Computed values

rev-vdW-DF2//r2SCAN+rVV10 run on W (110), bare, MoCl5 adsorbed on a full inhibitor layer of benzenethiol (bound by PhSH → C6H5S* + ½ H2; 2.0 per nm²), 1.48 nm² periodic slab model (remark: not checked against measurements; the inhibitors move aside, over an unknown barrier) finished: molecular adsorption energy (negative if bound) = -3.79 eV
transition-state theory on optB88-vdW//r2SCAN+rVV10 run on Cl-terminated monoclinic HfO2(-111) (2.3 terminal and 6.9 bridging Cl nm⁻²), reaction Mo(PhEt)2 → Mo(PhEt)* + PhEt (Mo(PhEt)2 = bis(ethylbenzene)molybdenum), supercell area 1.31 nm², p_gas = 10 Pa (remark: r2SCAN+rVV10 missed its lab check on sticking probabilities; a lower path may exist; a spin crossing wasn't calculated; an electron probably moves on adsorption; includes the strain of a crowded layer; the saddle may be that of another motion) finished: log10 of the net rate per site in s⁻¹ at 150 °C, ignoring competing reactions = -6.3, log10 of the net rate per site in s⁻¹ at 250 °C, ignoring competing reactions = -5.2, log10 of the net rate per site in s⁻¹ at 350 °C, ignoring competing reactions = -4.5, log10 of the net rate per site in s⁻¹ at 450 °C, ignoring competing reactions = -3.9